formula  space group  system  method  remark  result
LiAgTa2O6  #146  -  MACE-MPA-0 (machine-learned potential)  -  energy of formation -2.50 eV/atom
Co8GeSi7  R3  +5.4% shear strain between [0001] and [1-100]  DFT-PBEsol  -  energy relative to the unstrained cell 11.64 meV/atom; shear stress 6.410 GPa
AgBiO2  #99  using the AuBiO2 cell parameters  MACE-MPA-0 (machine-learned potential)  doubtful: it relaxed to a cell whose proportions differ from the given one's by over 8%; without LO-TO splitting  top optical phonon 361 cm-1
TaNbRe2  #10  -  PET-MAD-S 1.6 (machine-learned potential)  without LO-TO splitting  top optical phonon 221 cm-1
Ho5Ni2Bi  #140  -  DFT-PBE  -  lattice constant a 7.645 Å; lattice constant c 13.49 Å
Si2CN4  Aea2  +2.4% biaxial strain in the (001) plane  GFN1-xTB (tight binding)  -  volume 14.7 Å³/atom
diyttrium tricarbide  #220  +0.75% (001) biaxial strain  SevenNet-0 (machine-learned potential)  -  energy relative to the unstrained cell 1.100 meV/atom; mean in-plane stress, positive in tension 1.655 GPa
Fe7O8  #166  -  DFT-PBEsol  -  lattice constant a 5.843 Å; lattice constant c 14.97 Å; density 5.839 g/cm³; mean distance to the nearest neighbour 2.067 Å; shortest distance from Fe to its first shell of neighbours 2.042 Å; longest distance from Fe to its first shell of neighbours 2.112 Å